Calculated properties

According to r2SCAN+rVV10, isolated selenium adatom on an unsupported 2H-WS₂ monolayer (remark: such values missed their lab check) has a transition level above valence band (0/-1) of 2.37 eV, a transition level below conduction band (0/-1) of -0.40 eV and a transition level relative to the vacuum level (0/-1) of -3.58 eV. At the rev-vdW-DF2 level, Mo on an outer site of N in free-standing monolayer MoSi2N4 (remark: such values missed their lab check) shows a transition level above valence band (0/-1) of 1.62 eV, a transition level below conduction band (0/-1) of 0.15 eV and a transition level relative to the vacuum level (0/-1) of -3.96 eV. According to HISS, the N vacancy in β-Si₃N₄ in P6₃/m, #176 (on N bonded to 3 Si at 1.73 Å on average, magnetization 0 μB per cell at charge +3 and 1 μB per cell at charge +2) (remark: one charge is never the lowest (negative U); this method missed its lab check) has a transition level above valence band (+3/+2) of 1.63 eV and a transition level below conduction band (+3/+2) of 5.00 eV. According to r2SCAN with HSE06 band edges, a Sn atom occupying a Ca lattice site in cubic CaF₂ in Fm3̄m, #225 (remark: the host's gap may be too narrow) has a transition level above valence band (+2/0) of 4.29 eV, a transition level below conduction band (+2/0) of 5.16 eV, a transition level above valence band (0/-2) of 8.26 eV and a transition level below conduction band (0/-2) of 1.18 eV. According to r2SCAN with HSE06 band edges, a Mn interstitial defect in tetragonal ZrO₂ in P4₂/nmc, #137 (remark: a lower state may be missing; less sure for a partly filled d or f shell; the host's gap may be too narrow) has a transition level above valence band (0/-1) of 5.59 eV and a transition level below conduction band (0/-1) of 0.12 eV. At the DD-RSH-CAM level, a Ru interstitial defect in h-BN in P6₃/mmc, #194 (remark: a lower state may be missing; less sure for a partly filled d or f shell; a charge may not be stable; this method missed its lab check) shows a transition level above valence band (0/-1) of 5.88 eV, a transition level below conduction band (0/-1) of 0.85 eV, a transition level above valence band (-1/-2) of 6.06 eV and a transition level below conduction band (-1/-2) of 0.67 eV. At the HSE level, O interstitial in amorphous In-Ga-Zn-O (In:Ga:Zn = 5:1:6) (at a site where it rests at charge 0 as a peroxide ion, with O bonded to Zn at 2.00 Å, In at 2.18 Å, and O bonded to Zn at 2.05 Å, In at 2.20 Å, In at 2.34 Å) (remark: a learned potential made the glass; not checked against measurements, and a related check on crystals missed; one site in one model; includes a lasting rearrangement of the glass) shows a transition level above valence band (0/-2) of 1.32 eV. According to HSE, a K atom occupying a Mg lattice site in cubic MgO in Fm3̄m, #225 (remark: the host's gap may be too narrow; not checked against measurements) has a transition level above valence band (0/-1) of 0.55 eV and a transition level below conduction band (0/-1) of 5.99 eV. According to r²SCAN, magnesium interstitial in hydrogenated SiCN glass, 39 at.% hydrogen (mean over the most stable site of each cell) (remark: not checked against measurements; the glass is a bond-switching model) has a transition level above valence band (+2/0) of 1.18 eV. At the DD-r2SCAN level, a N–vacancy defect pair (N(O)–V(O)) in α-Al₂O₃ (ground-state structure at each charge state q) (remark: not checked against measurements) shows a transition level above valence band (0/-1) of 5.86 eV, a pressure coefficient of the transition level's height above the valence band (0/-1) of -5 meV/GPa and a pressure coefficient of the transition level's depth below the conduction band (0/-1) of 55 meV/GPa. At the DD-r2SCAN level, a Co atom occupying a La lattice site in hexagonal La₂O₃ in P3̄m1, #164 (ground-state structure at each charge state q) (remark: not checked against measurements) shows a transition level above valence band (-1/-2) of 4.85 eV, a pressure coefficient of the transition level's height above the valence band (-1/-2) of 41 meV/GPa and a pressure coefficient of the transition level's depth below the conduction band (-1/-2) of -38 meV/GPa. At the r2SCAN with HSE06 band edges level, a N interstitial defect in cubic CeO₂ (remark: a lower state may be missing; r2SCAN misplaces the host's 4f levels; the host's gap may be too narrow) shows a transition level above valence band (+3/+2) of 1.06 eV, a transition level below conduction band (+3/+2) of 2.57 eV, a transition level above valence band (+2/+1) of 1.63 eV, a transition level below conduction band (+2/+1) of 2.00 eV, a transition level above valence band (+1/-1) of 2.26 eV and a transition level below conduction band (+1/-1) of 1.37 eV. At the rev-vdW-DF2 level, isolated molybdenum adatom on an unsupported 2H-WSe₂ monolayer (remark: the same atoms are lower as another defect; such values missed their lab check) shows a transition level above valence band (+1/0) of 0.67 eV, a transition level below conduction band (+1/0) of 0.92 eV and a transition level relative to the vacuum level (+1/0) of -4.64 eV. At the r2SCAN+rVV10 on r2SCAN geometries level, nickel interstitial in hydrogenated SiCN glass, 39 at.% hydrogen (mean over the most stable site of each cell) (remark: not checked against measurements; the glass is a bond-switching model; charge or spin leaves the guest in some cells; inside a band) shows a transition level above valence band (+3/+2) of -1.09 eV. According to HISS, a S atom occupying an O lattice site in α-quartz SiO₂ in P3₂21, #154 (overall spin moment 0 μB when the defect charge is +2, 1 μB when it is +1) (remark: it has rearranged away from the named sites; the same atoms are lower as another defect; this method missed its lab check) has a transition level above valence band (+2/+1) of 0.66 eV and a transition level below conduction band (+2/+1) of 8.32 eV. At the r2SCAN with HSE06 band edges level, a Pt atom occupying a Si lattice site in sinoite (Si₂ON₂) (remark: spin-orbit coupling matters here, and is left out; less sure for a partly filled d or f shell; the host's gap may be too narrow) shows a transition level above valence band (+1/0) of 1.41 eV, a transition level below conduction band (+1/0) of 5.21 eV, a transition level above valence band (0/-1) of 2.59 eV, a transition level below conduction band (0/-1) of 4.03 eV, a transition level above valence band (-1/-2) of 4.08 eV and a transition level below conduction band (-1/-2) of 2.53 eV. At the G0W0 from r2SCAN + r2SCAN relaxation energies level, a Pt atom occupying a Si lattice site in zincblende Ge₀.₅Si₀.₅ (remark: spin-orbit coupling matters here, and is left out; less sure for a partly filled d or f shell; not converged with the cell's size; not checked against measurements) shows a transition level above valence band (0/-1) of 0.83 eV. According to HSE, oxygen interstitial (O_i) in amorphous In-Zn oxide with In:Zn = 1:2 (at a site where it rests at charge 0 as a peroxide ion, with O bonded to Zn at 2.05 Å, Zn at 2.05 Å, Zn at 2.09 Å, and O bonded to Zn at 2.04 Å, In at 2.19 Å) (remark: a learned potential made the glass; not checked against measurements, and a related check on crystals missed; one site in one model) has a transition level above valence band (0/-2) of 1.40 eV. At the HSE level, a substitutional Se atom in diamond-cubic Ge (remark: an unsure finite-size correction; spin-orbit coupling matters here, and is left out; this method missed its lab check) shows a transition level above valence band (+1/0) of 0.59 eV and a transition level below conduction band (+1/0) of 0.17 eV. Experimentally, Ge (Fd-3m) has a defect level below the conduction band of 0.28 eV (for Se, 300 K, donor). At the r²SCAN level, a Cl atom occupying a C lattice site in 4H-SiC (ground-state structure at each charge state q) (remark: its two charges lie on unlike sites or axes; not checked against measurements) shows a transition level above valence band (+3/+2) of 1.27 eV, a pressure coefficient of the transition level's height above the valence band (+3/+2) of 6 meV/GPa and a pressure coefficient of the transition level's depth below the conduction band (+3/+2) of -4 meV/GPa. At the PBEsol on r2SCAN geometries level, Zn interstitial in a-Al₂O₃ (mean over the most stable site of each cell) (remark: not checked against measurements; a learned potential made the glass) shows a transition level above valence band (+2/0) of 2.44 eV. At the HSE level, Al on Si's site next to Ga on Si's site in diamond cubic Si in Fd-3m (in its lowest form at each charge) (remark: the pair may not be bound) shows a transition level above valence band (-1/-2) of 0.96 eV, a pressure coefficient of the transition level's height above the valence band (-1/-2) of -4 meV/GPa and a pressure coefficient of the transition level's depth below the conduction band (-1/-2) of -14 meV/GPa. According to HSE06 on r2SCAN geometries, an extra Mo atom in amorphous SiOCN with 11% H (mean over cells' lowest sites) (remark: not checked against measurements; the glass is a bond-switching model) has a transition level above valence band (+3/+2) of 0.35 eV, a transition level above valence band (+2/+1) of 1.64 eV and a transition level above valence band (+1/0) of 2.71 eV. According to HSE, single Pd adatom on a freestanding 1T-HfS₂ monolayer (remark: depends on the cell's size; the defect holds the carrier little better than the perfect sheet does; such values missed their lab check) has a transition level above valence band (+2/+1) of -0.21 eV, a transition level below conduction band (+2/+1) of 2.39 eV and a transition level relative to the vacuum level (+2/+1) of -7.26 eV. According to r2SCAN+rVV10 with HSE06 band edges, a Cu interstitial defect in monoclinic As₂Se₃ in C2/m, #12 (remark: a lower state may be missing; less sure for a partly filled d or f shell; this method missed its lab check) has a transition level above valence band (+1/-1) of 0.78 eV and a transition level below conduction band (+1/-1) of 0.28 eV. According to r²SCAN, a C interstitial defect in monoclinic HfO₂ (ground-state structure at each charge state q) (remark: not checked against measurements) has a transition level above valence band (+4/+2) of 1.42 eV, a pressure coefficient of the transition level's height above the valence band (+4/+2) of 15 meV/GPa and a pressure coefficient of the transition level's depth below the conduction band (+4/+2) of -10 meV/GPa. According to HSE, a vacancy of In beside a vacancy of Se in free-standing monolayer InSe (remark: the defect holds the carrier little better than the perfect sheet does; such values missed their lab check) has a transition level above valence band (+2/+1) of -0.61 eV, a transition level below conduction band (+2/+1) of 2.88 eV and a transition level relative to the vacuum level (+2/+1) of -7.05 eV. According to HSE, S-for-Ge substitution in suspended single-layer GeS with puckered (phosphorene-like) structure (remark: the same atoms are lower as another defect; a charge is only barely stable; such values missed their lab check) has a transition level above valence band (+1/0) of 0.13 eV, a transition level below conduction band (+1/0) of 2.33 eV and a transition level relative to the vacuum level (+1/0) of -5.46 eV. At the HSE level, a N interstitial defect in cubic ordered In₀.₇₅Al₀.₂₅As in P4̄3m, #215 (alloy with ordered site occupancies) (remark: a lower state may be missing; spin-orbit coupling matters here, and is left out; a charge may not be stable; this method missed its lab check) shows a transition level above valence band (0/-1) of 1.00 eV and a transition level below conduction band (0/-1) of 0.04 eV. According to G0W0 from r2SCAN + r2SCAN relaxation energies, a S atom occupying a F lattice site in alpha-AlF₃ in R3̄c, #167 (remark: the host's gap may be too narrow; not converged with the cell's size; not checked against measurements) has a transition level above valence band (+1/0) of 5.55 eV and a transition level above valence band (0/-1) of 8.46 eV. According to r2SCAN+rVV10, Mg_Sn point defect in suspended monolayer 1T-SnSe₂ (remark: one charge is never the lowest in HSE06 (negative U); such values missed their lab check) has a transition level above valence band (+2/+1) of -0.14 eV, a transition level below conduction band (+2/+1) of 1.25 eV, a transition level relative to the vacuum level (+2/+1) of -6.48 eV, a transition level above valence band (+1/0) of -0.12 eV, a transition level below conduction band (+1/0) of 1.22 eV and a transition level relative to the vacuum level (+1/0) of -6.46 eV. According to r2SCAN with HSE06 band edges, a Co atom occupying a Ti lattice site in tausonite (SrTiO₃) (remark: less sure for a partly filled d or f shell; the host's gap is unsure; this method missed its lab check) has a transition level above valence band (-1/-2) of 2.27 eV and a transition level below conduction band (-1/-2) of 1.06 eV.